DFT results

1. tetragonal Co2P2TiV (P-4m2): GGA-PBEsol (remark: without LO-TO splitting) highest zone-center phonon 383 cm-1
2. cubic CoGaRuTi (F-43m), at p = 2 GPa: r²SCAN volume 12.9 Å³/atom
3. cubic GaMgSc2 (Fm-3m): r²SCAN volume 20.2 Å³/atom
4. orthorhombic Al3As2GaP2 (Pmm2): GGA-PBEsol volume 21.6 Å³/atom
5. cubic BiMn4Rh4Sb3 (P-43m): r²SCAN magnetic moment 1.24 μB/atom
6. RuIn2 (P4/mmm): r²SCAN (remark: without LO-TO splitting) highest zone-center phonon 227 cm-1
7. MgMn3SeTe3 (C2): optPBE-vdW largest spin moment on one atom 4.183 μB
8. cubic AuCdGaLa (F-43m): PET-OMat-S (machine-learned potential) lowest optical phonon at the zone centre (negative if imaginary) 68.70 cm⁻¹
9. monoclinic Cd2Cs2Li2SSe3 (C2): r²SCAN (remark: without LO-TO splitting) highest zone-center phonon 337 cm-1
10. tetragonal In2Se4Sr (I422), at the lattice parameters of CaIn2Se4: GW (G₀W₀@r2SCAN) calculated band gap 2.97 eV
11. rhombohedral LaO3Sb (R3m): r²SCAN bulk modulus 52 GPa
12. tetragonal LaNb4Ru6Y (I4/mmm): HSE formation energy -0.41 eV/atom